[PBEsol] A15 Ti3Ir [Pm-3n]: mean density of states in a window of roughly ±0.4 eV centred on EF = 1.302 states/eV per atom
[r2SCAN] CsNa2I3 [P-3m1]: orientationally averaged effective hole mass (harmonic average) = 1.092 m₀
[SCAN] Cd₄Hg₂S₃Te₂Se [No. 8] (remark: doubtful: it includes the strain energy of another functional's geometry): mixing energy relative to Cd₄Hg₂S₃Te₃ and Cd₄Hg₂S₃Se₃ in the Cm structure = 9.353 meV/atom
[r2SCAN+D3(BJ)] Ga3Al3P2As4 [P3m1] (remark: doubtful: it includes the strain energy of another functional's geometry): ΔEf = -0.54 eV atom⁻¹